Simulation summary

Within r2SCAN+rVV10 and r2SCAN, CuGaSnSe4 [I-4, tetragonal] is found to have an effective longitudinal optical phonon frequency of 26 meV. Within r2SCAN + spin-orbit coupling, p-type carriers in Hf2O(PO4)2 [Cmce, orthorhombic] is found to have a max. power factor/τ (T = 300 K) of 8.9 ×10¹⁰ W/(m K² s), a max. power factor/τ (T = 600 K) of 16 ×10¹⁰ W/(m K² s) and a max. power factor/τ (T = 900 K) of 20 ×10¹⁰ W/(m K² s). Ba3MgTaNbO9 [P3m1] was studied in r2SCAN meta-GGA, where its α_e equals 2.74, its binding energy of the electron polaron equals 199 meV, its polaronic electron mass equals 1.7 m0, its valence-band Fröhlich constant equals 3.84, its polaron binding energy for holes equals 284 meV and its polaron-renormalized hole effective mass equals 5.0 m0. Co3MnSe4 [P-43m, cubic] (at 300 kelvin) was studied in r2SCAN meta-GGA, where its cubic anharmonic force as a percentage of the harmonic force at classical thermal displacements equals 20, its percent 4-phonon contribution to τ⁻¹ of heat-carrying phonons equals 8 and its percent of lattice heat conduction due to interband phonon tunneling equals 1. Within r2SCAN + spin-orbit coupling, KAg2SbS4 [I-42m] (remark: The undoped crystal's own electrons and holes change the coefficient by 10 μV/K or more up to 10¹⁹ per cm³ at 900 K, and the second set's often at heavier doping and lower temperature too. Those values hang on the gap, and on giving electrons and holes the same relaxation time. r2SCAN usually makes a gap too narrow. HSE06 gives these bands a gap of 1.28 eV) is found to have an intrinsic thermopower at room temperature with a scattering rate proportional to the density of states of -821 μV K⁻¹, an intrinsic thermopower at 600 K with a scattering rate proportional to the density of states of -447 μV K⁻¹ and an intrinsic thermopower at 900 K with a scattering rate proportional to the density of states of -317 μV K⁻¹. Within HSE06 + spin-orbit coupling, p-type carriers in BiAl2S4 [P4/nnc, tetragonal] is found to have a thermopower S with 1e+18 carriers/cm³ at 600 K of 698 μV K⁻¹, a thermopower S with 1e+19 carriers/cm³ at 600 K of 500 μV K⁻¹, a thermopower S with 1e+20 carriers/cm³ at 600 K of 303 μV K⁻¹ and a thermopower S with 1e+21 carriers/cm³ at 600 K of 118 μV K⁻¹. Within r2SCAN meta-GGA, NaLi2Sb [Fm-3m, cubic] is found to have a per-axis rms displacement of Na atoms from equilibrium at 0 K of 0.077 angstrom, a per-axis rms displacement of Li atoms from equilibrium at 0 K of 0.097 angstrom and a per-axis rms displacement of Sb atoms from equilibrium at 0 K of 0.041 angstrom. Within HSE06 + spin-orbit coupling, n-type carriers in SrLaAgTe2S [Cmcm, orthorhombic] is found to have a thermopower S with 1e+18 carriers/cm³ at 600 K of -517 μV K⁻¹, a thermopower S with 1e+19 carriers/cm³ at 600 K of -321 μV K⁻¹, a thermopower S with 1e+20 carriers/cm³ at 600 K of -145 μV K⁻¹ and a thermopower S with 1e+21 carriers/cm³ at 600 K of -48 μV K⁻¹. hcp Hf [P63/mmc] (at 600 K) was studied in r2SCAN meta-GGA (remark: metallic, and in good metals electrons carry most of the heat; by r2SCAN, their part is 26 W/(m K) at 300 K; the lattice part leaves out scattering by electrons, so may be too high), where its κ_lat equals 8.0 W/mK, its κ_L (isotopically pure) equals 8.1 W/mK, its κ_ph with boundary scattering for 100 nm grains equals 6.7 W/mK, its phonon thermal diffusivity equals 4.4 mm²/s, its volumetric specific heat at constant volume equals 1.84 MJ/(m³ K) and its specific-heat-weighted anharmonic phonon linewidth in percent of frequency equals 1.4. Sr3DyRhO6 [R-3c] was studied in r2SCAN meta-GGA, where its per-axis rms displacement of Sr atoms from equilibrium at 298 K equals 0.074 angstrom, its per-axis rms displacement of Dy atoms from equilibrium at 298 K equals 0.062 angstrom, its per-axis rms displacement of Rh atoms from equilibrium at 298 K equals 0.055 angstrom and its per-axis rms displacement of O atoms from equilibrium at 298 K equals 0.081 angstrom. Within r2SCAN+rVV10, LaBi3S6 [P21/m] is found to have a F_vib including zero-point energy at 50 K of 28 meV/atom, a F_vib including zero-point energy at 100 K of 23 meV/atom, a F_vib including zero-point energy at 200 K of 0.0 meV/atom, a F_vib including zero-point energy at 298 K of -33 meV/atom, a F_vib including zero-point energy at 600 K of -178 meV/atom and a F_vib including zero-point energy at 1000 K of -430 meV/atom. Within r2SCAN+rVV10, W3MoTe6Se2 [P-6m2, hexagonal] (at 300 kelvin) is found to have a median group velocity of heat-carrying phonons along the direction of highest thermal conductivity of 1.9 km s⁻¹ and a κ-weighted median phonon lifetime for transport along the most conductive direction of 49 ps. arsenopyrite-type RhP2 [P2_1/c, monoclinic] was studied in r2SCAN + spin-orbit coupling (remark: The undoped crystal's own electrons and holes change the coefficient by 10 μV/K or more up to 10¹⁹ per cm³ at 600 K and up to 10¹⁹ at 900 K, and the second set's often at heavier doping and lower temperature too. Those values hang on the gap, and on giving electrons and holes the same relaxation time. r2SCAN usually makes a gap too narrow. HSE06 gives these bands a gap of 0.81 eV), where its intrinsic Seebeck coefficient at room temperature equals 584 μV K⁻¹, its intrinsic Seebeck coefficient at 600 K equals 347 μV K⁻¹ and its intrinsic Seebeck coefficient at 900 K equals 249 μV K⁻¹. EuFe2P2 [I4/mmm] was studied in r2SCAN meta-GGA (remark: In frozen waves, with the same functional and other k-points, the mode nearest to the one at 180 cm⁻¹ lies at 202, so that frequency is doubtful), where its percent a-axis strain at 1% volumetric strain equals 0.17 and its relative change in cell parameter c (%) for a relative volume change of 1% equals 0.65. RuOCl2 [Immm] (at 600 K) was studied in r2SCAN+rVV10 (remark: These force constants put the top of the spectrum at 860 cm⁻¹, where frozen waves give 912, so the fit is doubtful), where its cubic anharmonic force as a percentage of the harmonic force at classical thermal displacements equals 20, its percent 4-phonon contribution to τ⁻¹ of heat-carrying phonons equals 17 and its percent of lattice heat conduction due to interband phonon tunneling equals 1. Within r2SCAN meta-GGA, AgCuAl2Se4 [I-42m, tetragonal] (at 300 kelvin) is found to have a κ_L along a in a single 100 nm grain of 1.8 W/mK, an intragrain lattice thermal conductivity along b for a grain size of 100 nm of 1.8 W/mK and a single-grain lattice thermal conductivity κ_l (c axis, 100 nm grain) of 0.92 W/mK.